Calculations on rock-salt tin telluride (Fm3̄m, cubic) (+2.4% strain along [110], no Poisson relaxation) with vdW-DF-cx yield an elastic strain energy of 4.071 meV per atom and a uniaxial tensile stress (negative in compression) of 1.736 GPa.
Calculations on SrCu₂O₂ (I4₁/amd, tetragonal) ((110) plane strained biaxially by +1%) with rigid-ion Morse (force field) (remark: doubtful: it relaxed to a cell whose proportions differ from the given one's by over 8%) yield an elastic strain energy of 1.076 meV per atom and a direction-averaged in-plane stress σip (positive for tension) of 1.255 GPa.
With PET-OMat-S (machine-learned potential), we obtain for Ni4AgCuSn2 (R-3m) (+0.75% uniaxial strain along [0001]) an elastic strain energy of 0.424 meV per atom and a uniaxial tensile stress (negative in compression) of 1.277 GPa.
Calculations on Al₂InGaO₆ (P3̄m1, trigonal) ((0001) plane strained biaxially by +0.8%) with MACE-MPA-0 (machine-learned potential) yield an elastic strain energy of 1.503 meV per atom and a direction-averaged in-plane stress σip (positive for tension) of 2.786 GPa.